Calculated properties

TASK gives a sheet of Mo₂W₃S₆Se₄ (Cm, no. 8) (number of layers: 1) an electron affinity of 3.76 eV. DFT (PBEsol) predicts that the (100) surface plane of SnSi₃ (Pmmn, no. 59) (H-terminated 12.1 Å slab) has an electron affinity of 3.66 eV. r²SCAN+D4 predicts that the (010) surface plane of La₂OS₂ (Cmc2₁, no. 36) (22.9 Å thick layer) has an electron affinity of 2.63 eV. DFT (r2SCAN) predicts that the (010) surface plane of In₅PAs₃Sb (Imm2, no. 44) (8.7 Å thick layer) has an electron affinity of 3.95 eV.